Computed values

τ-manganese aluminum in No. 123, (101) face, terminated by MnAl over MnAl by r2SCAN => γ_surf 1.6 J/m2
calcium peroxide in No. 15, (10-1) face, terminated by O over Ca by r2SCAN => γ_surf 0.6 J/m2
YNbO8Se2 in No. 64, (010) face, terminated by half a plane of O over O by r2SCAN => γ_surf 0.6 J/m2
monoclinic potassium chromium trifluoride, (021) face, terminated by 2 F over F by r2SCAN+U => γ_surf 0.3 J/m2
Ni2Co5 in No. 12, (112) face, terminated by Ni2Co5 over Ni2Co5 by r2SCAN => γ_surf 2.3 J/m2
betaII-lithium zinc silicate, (010) face, terminated by Li2O2 over ZnSiO by r2SCAN => γ_surf 0.6 J/m2
MnCs4As2S8 in No. 2, (010) face, terminated by Cs over S by r2SCAN+rVV10 => γ_surf 0.4 J/m2
Ag2AlBO4 in I-4, (100) surface, ending in O over O by r2SCAN => γ_surf 0.7 J/m2
Ge3SeS2 in No. 11, (100) face, terminated by Ge over Se and GeS by r2SCAN+rVV10 => γ_surf 0.3 J/m2
LaCaSb4 in No. 65, (111) face, terminated by Sb over Sb and CaLa by r2SCAN+rVV10 => γ_surf 0.6 J/m2
Sn3Mn2O8 in No. 12, (110) face, terminated by O over O and Mn by r2SCAN+U => γ_surf 1.2 J/m2
YSnF7 in P21/c, (100) surface, ending in F over F by r2SCAN => γ_surf 0.3 J/m2
TaSi in No. 71, (101) face, terminated by Ta over 2 Si by r2SCAN => γ_surf 2.9 J/m2
rock-salt SnSb in Fm-3m, (111) surface, ending in half a plane of Sn over Sb by r2SCAN+rVV10 => γ_surf 0.7 J/m2
V3SrO7 in No. 59, (011) face, terminated by 2 O over Sr by r2SCAN+U => γ_surf 0.9 J/m2
Mg2SrP2 in No. 164, (10-12) face, terminated by half a plane of Sr over Mg by r2SCAN => γ_surf 0.8 J/m2